Calculated properties

When an F atom (in F4Mo; bonded to Mo, and to Ta of the surface; one of 4 alike) of reacted MoF6 (split into F4Mo (on Ta) and 2 × F (on Ta)) on pristine Ta(110) (adsorbate coverage of 0.81 per nm²) is calculated with r2SCAN+rVV10 (remark: other products may be lower), the r(F-Mo) is 2.04 angstrom, the d(F–Ta_surf) is 2.14 angstrom and the height above the topmost non-hydrogen atom of the adsorbate-free surface is 2.1 angstrom. When an F atom (in F5Mo; bonded to Mo; one of 3 alike) of reacted MoF6 (split into F5MoO (with O from the slab, on In) and F (on In)) on fluorinated bixbyite In2O3(111), with 3.4 bridging F per nm² (coverage 0.56 per nm²) is calculated with r2SCAN+rVV10 (remark: other products may be lower), the r(F-Mo) is 1.83 angstrom and the height above the topmost non-hydrogen atom of the adsorbate-free surface is 3.0 angstrom. We ran r2SCAN+rVV10 on a surface F atom (bonded to Mo of the adsorbate; 0.4 Å above the adsorbate-free surface's top heavy atom) beside reacted MoO2Cl2 (turned into Cl2FMoO2 (with F from the slab, on F and Ti)) on fluorinated (101) surface of anatase TiO2 carrying 5.2 terminal (singly bonded) and 5.2 bridging F per nm² (adsorbate coverage of 0.86 per nm²) (remark: other products may be lower) and found that its F–Mo bond length to the adsorbate is 1.86 angstrom.